Simulation summary

1. silicon, complex formed by a substitutional S dopant and a substitutional B dopant, N↑ − N↓ equivalent to 0 μB at q = +1 and 1 μB at q = 0: DD-r2SCAN (remark: such values missed their lab check) E_rel (q = +1, from the q = 0 geometry) 0.05 eV, S (q = +1, from the q = 0 geometry) 1.6, effective vibrational energy ħΩ of the charge +1 state along the +1/0 configuration coordinate 31 meV, E_rel (q = 0, from the q = +1 geometry) 0.04 eV, S (q = 0, from the q = +1 geometry) 1.5, effective vibrational energy ħΩ of the charge 0 state along the +1/0 configuration coordinate 30 meV
2. gallium(III) nitride, Ta at an interstitial site, N↑ − N↓ equivalent to 0 μB at q = +5 and 1 μB at q = +4: HSE06 (remark: the same atoms are lower as another defect; an unsure charge correction; such values missed their lab check) E_rel (q = +5, from the q = +4 geometry) 0.71 eV, S (q = +5, from the q = +4 geometry) 23, effective vibrational energy ħΩ of the charge +5 state along the +5/+4 configuration coordinate 26 meV, E_rel (q = +4, from the q = +5 geometry) 0.78 eV, S (q = +4, from the q = +5 geometry) 25, effective vibrational energy ħΩ of the charge +4 state along the +5/+4 configuration coordinate 27 meV
3. α-quartz silicon dioxide, complex formed by Zr on the Si site and Zr on the Si site, total spin moment of 0 μB in the 0 charge state and 1 μB in the -1 charge state, with a metastable structure in the -1 charge state: DD-r2SCAN (remark: the same atoms are lower as another defect; the pair isn't bound at some charges; such values missed their lab check) E_rel (q = 0, from the q = -1 geometry) 1.53 eV, E_rel (q = -1, from the q = 0 geometry) 1.44 eV
4. 4H-SiC [P63mc], vacancy of Si next to interstitial O, on the hexagonal site of Si, net spin 0 μB at charge 0 and 1 μB at charge -1: HSE06 (remark: the same atoms are lower as another defect; the spin is unsure; may be a broken-symmetry spin state; such values missed their lab check) E_rel (q = 0, from the q = -1 geometry) 0.57 eV, S (q = 0, from the q = -1 geometry) 12, effective vibrational energy ħΩ of the charge 0 state along the 0/-1 configuration coordinate 43 meV, E_rel (q = -1, from the q = 0 geometry) 0.38 eV, S (q = -1, from the q = 0 geometry) 8.3, effective vibrational energy ħΩ of the charge -1 state along the 0/-1 configuration coordinate 38 meV
5. monoclinic hafnia [#14], complex formed by H at an interstitial site and Sn on the Hf site, total spin moment of 0 μB in the -1 charge state and 1 μB in the -2 charge state, with a metastable structure in the -1 charge state: HSE06 (remark: one charge is never the lowest (negative U); the pair isn't bound at some charges; from an extrapolated curve; such values missed their lab check) E_rel (q = -2, from the q = -1 geometry) 1.16 eV, S (q = -2, from the q = -1 geometry) 28
6. monoclinic gallium(III) oxide, complex formed by a missing Ga atom and Hf on the Ga site, at Ga sites with 4 O neighbors (average 1.84 Å) and 4 O neighbors (average 1.84 Å), spin moment 1 μB in the -1 charge state and 0 μB in the -2 charge state, with the -2 charge state in a metastable structure: HSE06 (remark: it has rearranged away from the named sites; one charge is never the lowest (negative U); such values missed their lab check) E_rel (q = -1, from the q = -2 geometry) 1.14 eV, S (q = -1, from the q = -2 geometry) 29, effective vibrational energy ħΩ of the charge -1 state along the -1/-2 configuration coordinate 33 meV, E_rel (q = -2, from the q = -1 geometry) 1.33 eV, S (q = -2, from the q = -1 geometry) 31, effective vibrational energy ħΩ of the charge -2 state along the -1/-2 configuration coordinate 37 meV
7. hexagonal lanthana, C on the O site, total spin moment of 1 μB in the +5 charge state and 0 μB in the +4 charge state, with a metastable structure in the +4 charge state: HSE06 (remark: one charge is never the lowest (negative U); an unsure charge correction; such values missed their lab check) E_rel (q = +5, from the q = +4 geometry) 1.66 eV, S (q = +5, from the q = +4 geometry) 42, effective vibrational energy ħΩ of the charge +5 state along the +5/+4 configuration coordinate 37 meV, E_rel (q = +4, from the q = +5 geometry) 1.46 eV, S (q = +4, from the q = +5 geometry) 35, effective vibrational energy ħΩ of the charge +4 state along the +5/+4 configuration coordinate 39 meV
8. HZO [#7], Ag on the Hf site, N↑ − N↓ equivalent to 0 μB at q = -1 and 1 μB at q = -2: r²SCAN (remark: such values missed their lab check) E_rel (q = -1, from the q = -2 geometry) 0.81 eV, S (q = -1, from the q = -2 geometry) 17, effective vibrational energy ħΩ of the charge -1 state along the -1/-2 configuration coordinate 40 meV, E_rel (q = -2, from the q = -1 geometry) 0.96 eV, S (q = -2, from the q = -1 geometry) 20, effective vibrational energy ħΩ of the charge -2 state along the -1/-2 configuration coordinate 40 meV